DFT results

DFT-r2SCAN gives orthorhombic TaON (Pmn21) a density ρ of 9.90 g/cm3, an energy relative to the most stable decomposition products of 129 meV per atom and an energy of cohesion of 7.25 eV per atom.